Calculated properties

HSE run on monoclinic HfO2 in P21/c, Au dopant on a Hf site (Au(Hf)), charge -2, spin 1/2, about C1 symmetry, nucleus: Au with 4 O at 2.06 to 2.23 Å, part of the defect and with the most spin (remark: transition-metal guests' couplings missed their lab check; the orbital term is left out, and may be large) finished: ¹⁹⁷Au hyperfine A-tensor eigenvalue closest to zero = -169 MHz, A(¹⁹⁷Au) principal value (second largest in magnitude) = -179 MHz, principal component of the ¹⁹⁷Au HFC tensor with the largest absolute value = -252 MHz, core-polarization part of the isotropic ¹⁹⁷Au hyperfine coupling = -101 MHz
HSE run on alpha-quartz SiO2, Au interstitial (Au(i)), charge +2, spin 1/2, about C2 symmetry, nucleus: Au with 2 O at 2.04 Å, part of the defect and with the most spin (remark: transition-metal guests' couplings missed their lab check; the orbital term is left out, and may be large) finished: ¹⁹⁷Au hyperfine A-tensor eigenvalue closest to zero = 332 MHz, A(¹⁹⁷Au) principal value (second largest in magnitude) = 355 MHz, principal component of the ¹⁹⁷Au HFC tensor with the largest absolute value = 416 MHz, core-polarization part of the isotropic ¹⁹⁷Au hyperfine coupling = -87.1 MHz
HSE run on diamond cubic Si in Fd-3m, C–Au complex (C(Si)–Au(Si)), charge 0, spin 1/2, about Cs symmetry, nucleus: Au with 1 C at 2.23 Å and 3 Si at 2.47 to 2.52 Å, part of the defect, 2.52 Å from the atom with the most spin (remark: transition-metal guests' couplings missed their lab check; the orbital term is left out, and may be large) finished: ¹⁹⁷Au hyperfine A-tensor eigenvalue closest to zero = -6.59 MHz, A(¹⁹⁷Au) principal value (second largest in magnitude) = -55.1 MHz, principal component of the ¹⁹⁷Au HFC tensor with the largest absolute value = -57.9 MHz, core-polarization part of the isotropic ¹⁹⁷Au hyperfine coupling = -7.64 MHz